reaction of adsorbed H2 with adsorbed O to give adsorbed OH and adsorbed H on Ru(0001) pre-covered with 11.8 O atoms per nm², supercell area of 1.02 nm²; r2SCAN+rVV10//rev-vdW-DF2 (remark: not checked against measurements; a stray imaginary mode, so a lower structure may lie near); reaction energy relative to isolated adsorbed species, without coadsorbate interactions -0.75 eV